Formula; Case; Theory; Remark; Initial-state O 1s core-level binding energy shift relative to the O average in the defect-free film [eV]; Initial-state O 1s core-level binding energy shift relative to the same atom in the defect-free structure [eV]
InGaZnO4 in a low-density amorphous state at 5.24 g/cm³; "O atom (bonded to 1 In, 2 Ga and 1 Zn; 2.57 Å from the defect) at an O vacancy (charge +2; the missing O was bonded to 1 In, 1 Ga and 2 Zn; nearest metals In at 2.3 Å, Zn at 2.4 Å, Zn at 2.5 Å, Ga at 2.8 Å and Zn at 3.4 Å)"; r²SCAN; "not checked against measurements; a learned potential made the glass; without the cell's charged background, about 0.2 eV higher per unit of positive charge; with the core hole its sign may differ"; 1.29; 0.28